crystal, symmetry, case, theory, remark, γ_surf [J/m^2]
(1 1 1) Ni2B surface, Fm-3m, non-spin-polarized, r2SCAN, -, 2.00
(1 0 -1) La5Al3Ti3O18 surface, C2/m, -, r2SCAN, -, 1.32
(1 1 1) BaNiO2 surface, Cmcm, non-spin-polarized, r2SCAN+rVV10, -, 1.34
(0001) La5Ni2PtGa2Si3BrF surface, R3m, -, r2SCAN+rVV10, -, 0.31
(3 3 1) Ti16Ru15Cu surface, Fm-3m, -, r2SCAN, -, 2.85
BaHgTe2, P21/c, (010) surface, r2SCAN+rVV10, -, 0.41
(2 1 1) TbScFe2Si4 surface, P2_1/m, non-spin-polarized, r2SCAN, -, 1.60
(1 1 -2) Fe2CoAl8 surface, C2/m, -, r2SCAN, -, 1.54
(2 1 3) Nb5Ge3B surface, I4/mcm, -, r2SCAN, -, 1.52
(0 0 1) Y2Si2O7 surface, P4_12_12, -, r2SCAN, -, 1.17
(11-21) MgCo3B2 surface, P6/mmm, non-spin-polarized, r2SCAN, -, 2.56
(0 0 1) Mo4NiC2 surface, I4/mmm, non-spin-polarized, r2SCAN, -, 1.66
(1 0 1) Mn7Ni8Al5 surface, P4/mmm, -, r2SCAN, -, 1.89
(2 2 1) Ba2BiNbO6 surface, Cmc2_1, -, r2SCAN, -, 0.50
(02-21) TeF6 surface, R-3, -, r2SCAN+rVV10, -, 0.13
(11-20) ErMgPd surface, P-62m, "same orientation, cut at a different position", r2SCAN, -, 1.15
(1 0 1) KNa2VO4 surface, I-42m, "same orientation, cut at a different position", r2SCAN, may be polar, 0.86
(1 1 0) Ag2ZnSiTe4 surface, I-4, -, r2SCAN, -, 0.42
Na3Sr2TaO6, C2/m, (131) surface, r2SCAN, -, 0.63
(1 1 2) Lu2Co2Ga surface, Immm, non-spin-polarized, PBEsol, -, 1.55
(1 1 4) Zr2Co2Ga3Al7 surface, Pmm2, non-spin-polarized, r2SCAN, -, 1.47
(1 1 -3) Pt5Si4 surface, P2_1/m, -, r2SCAN, -, 1.46
Ru2Ir3B3, P63/mmc, (10-12) surface, r2SCAN, -, 2.52
(0 1 1) Ga2Ge2O7 surface, P-1, -, r2SCAN, -, 1.20